We ran r2SCAN+rVV10 on monoclinic Ti2NbMo3 [C2] and found that its DOS within ~0.4 eV of EF is 0.882 states/eV per atom.

When a (11-20) slab of rhombohedral MgCN2 [R-3m] (t_film = 4.9 Å) is calculated with DFT (LDA), the electron affinity (EA) is 2.15 eV.